With HSE06 at r2SCAN's lattice, we obtain for a defect pair of yttrium at the aluminum position and oxygen at the nitrogen position in 2H-aluminium nitride (charge state -1, C1 symmetry, close to Cs) a ⟨d(O–Al)⟩ over 2 Al neighbors of the defect O of 1.769 Å.